Calculated properties

Task: estimate the DFT-r2SCAN result for Ag<sub>2</sub>Pd<sub>2</sub>Li [P6<sub>3</sub>/mmc] (spin-orbit: if heavy).
Answer: ρ<sub>el</sub>-ph (T = 300 K, lowest-resistivity direction) 2.97 μΩ·cm, maximum-to-minimum directional resistivity ratio 2.68, phonon-limited resistivity at 77 K from the Ziman formula (r2SCAN, including any spin-orbit correction) 0.64 μΩ·cm, r2SCAN phonon-limited temperature coefficient of resistivity α at 300 K with any correction for spin-orbit coupling 0.359 % per K, Drude relaxation time at 300 K (r2SCAN, with any spin-orbit correction) 33.2 fs and plasma frequency (r2SCAN, with any SOC correction) 6.27 eV

Task: estimate the DFT-r2SCAN result for the (051) Al<sub>2</sub>GaZn<sub>4</sub>Au<sub>3</sub>Li<sub>10</sub>As<sub>10</sub> surface [C222].
Answer: surface formation energy 0.6 J m-2

Task: estimate the DD-r²SCANH with spin-orbit coupling result for Cs2RuOs(CN)6 [Fm-3m].
Answer: theoretical E<sub>g</sub> 4.5 eV

Q: What does DFT-HSE06 give for Ca4NiO5 [C2/m]?
A: The theoretical min. direct gap is 5.08 eV.

Q: What does DFT-r2SCAN give for the (10-14) surface of SrTaN2 [R-3m]?
A: The work function φ is 1.5 eV.

Q: What does PBEsol, with independent particles give for Al<sub>4</sub>LaNaSi<sub>4</sub> [P-3m1] (gap: HSE06, wavelength: 365, period: 100, width: 30, height: 150)?
A: The thin-film refractive index (n) at λ = 365 nm is 3.56 and the imaginary part of the film's refractive index at 365 nm is 3.55.

Task: estimate the DFT-r2SCAN result for the (114) W<sub>3</sub>Ta surface [Immm].
Answer: work function φ 4.4 eV

Q: What does DFT-PBEsol give for NbTiN [P4/mmm]?
A: The cell volume per atom is 12 Å³ per atom.